First-principles data

| Compound | System | Method | Remark | Core-level In 3d5/2 binding-energy shift (relative to the substrate's own line) [eV] |
|---|---|---|---|---|
| In2O3(111) (bixbyite, clean surface) | surface In atom (bonded to 5 O, and to F of the adsorbate; 0.8 Å below the adsorbate-free surface's top heavy atom; one of 2 alike) beside reacted HF (split into F (on In) and H (on O)), coverage 0.56 per nm² | HSE06 ΔSCF on r2SCAN+rVV10 geometries | its lab check passed, but had no case like this; other products may be lower | 0.22 |